## Ga2MgTe4 (P-3m1)
r²SCAN+rVV10 results
magnetic moment per atom: 0.00 μ_B/atom

## TbAl3B4O12 (R32)
r2SCAN meta-GGA results
remark: 4f moments left out
magnetic moment per atom: 0.00 μ_B/atom

## InBi3Te6 (R3m)
rev-vdW-DF2 results
magnetic moment per atom: 0.00 μ_B/atom

## BiNi2BP2O10 (P21/m)
r²SCAN+U results
magnetic moment per atom: 0.00 μ_B/atom

## Sn2GaMg6 (Immm)
r2SCAN meta-GGA results
magnetic moment per atom: 0.00 μ_B/atom

## Ta8Cu23AgSe32 (P-42m)
r²SCANh results
magnetic moment per atom: 0.00 μ_B/atom

## ZrNbCo4 (F-43m)
r2SCAN meta-GGA results
magnetic moment per atom: 0.89 μ_B/atom

## MoMg3O6 (R3)
vdW-DF-cx results
magnetic moment per atom: 0.00 μ_B/atom

## CuAu-I ordered In0.5Ga0.5As
HSEsol results
magnetic moment per atom: 0.00 μ_B/atom

## PdK2S2 (Immm)
r²SCAN+rVV10 results
magnetic moment per atom: 0.00 μ_B/atom

## Ca3C3Br2 (Cmcm)
r²SCAN+rVV10 results
magnetic moment per atom: 0.00 μ_B/atom

## Sn24Ge7WTe32 (R3m)
r²SCAN+rVV10 results
magnetic moment per atom: 0.06 μ_B/atom

## ZnAu5Sc6 (Cmmm)
r2SCAN meta-GGA results
magnetic moment per atom: 0.00 μ_B/atom

## 1T-PtSe2
optB86b-vdW results
magnetic moment per atom: 0.00 μ_B/atom

## Sn4LiSe5 (I4/m)
r²SCAN+rVV10 results
magnetic moment per atom: 0.00 μ_B/atom

## SnFeLiO4 (Imma)
HSE06 hybrid DFT results
magnetic moment per atom: 0.00 μ_B/atom

## BaSr3Hf4O12 (Pm)
HSE06 hybrid DFT results
magnetic moment per atom: 0.00 μ_B/atom

## NdCsO2 (P63/mmc)
r2SCAN meta-GGA results
remark: 4f moments left out
magnetic moment per atom: 0.00 μ_B/atom

## I-MoCu2S4 (I-42m)
r²SCAN+rVV10 results
magnetic moment per atom: 0.00 μ_B/atom

## CuGaSeS (Cc)
HSE06 hybrid DFT results
magnetic moment per atom: 0.00 μ_B/atom

## SnTa (Immm)
r2SCAN meta-GGA results
magnetic moment per atom: 0.00 μ_B/atom

## antiperovskite Sc3InN (Pm-3m)
revTPSS results
magnetic moment per atom: 0.00 μ_B/atom

## Cu2GaAlSe4 (I-4)
r²SCAN+rVV10 results
magnetic moment per atom: 0.00 μ_B/atom

## BiHgTi6 (Pm-3)
r2SCAN meta-GGA results
magnetic moment per atom: 0.00 μ_B/atom